MnHfSb₂O₈ (130) surface in Cmmm, top layer half a plane of Sb, then 2 O, from the bulk band edges by r2SCAN+U -> electron affinity 4.58 eV
SrO2 in C2/c, (110) surface, ending in O over Sr, from the bulk band edges by DFT-r2SCAN -> electron affinity 1.68 eV
BaLaAgSe₂S (001) surface in Cmcm, top layer half a plane of BaAgS, then Se, from the bulk band edges by r2SCAN+rVV10 -> electron affinity 2.90 eV
CuCd₂GaSe₄ (110) surface in I4̄2m, top layer Cd₂Se₂, then CuGaSe₂, from the bulk band edges by r2SCAN+rVV10 -> electron affinity 4.78 eV